First-principles data

aluminium nitride, Hf substitutional on Al neighboring a Mg substitutional on Al, charge +1, spin 1/2, about Cs symmetry, nucleus: N with 4 Al at 1.89 to 1.90 Å, 2.89 Å from the atom with the most spin, mean of 2 alike | r2SCAN on HSE06 geometries | ¹⁴N NQCC: 0.40 MHz | N↑ − N↓ in the atom's Voronoi cell: 0.063 electrons
gallium mononitride, K substitutional on Ga, charge +1, spin 3/2, about Cs symmetry, nucleus: N with 3 Ga at 1.94 to 1.96 Å and 1 K at 2.36 Å, with the most spin, mean of 3 alike | r2SCAN on HSE06 geometries (remark: a state with opposed spins is lower; the ground state is unsure) | ¹⁴N NQCC: 3.54 MHz | N↑ − N↓ in the atom's Voronoi cell: 0.774 electrons